Calculated properties

1. a free-standing (001) film of 6 cation layers cut from polar orthorhombic (Pca21) HfO2, polar axis c, 1×2 cell, with 2 × (OH⁻ added on the positive face and H⁺ added on the negative face), doped with 1 Ce for Hf per 52 Å² cell, dopants in the outermost cation layer at the polarization's positive face: r2SCAN on r2SCAN+rVV10 geometries (remark: not checked against measurements) solution energy (taking up fluorite CeO2 and giving off monoclinic HfO2) -0.392 eV per Ce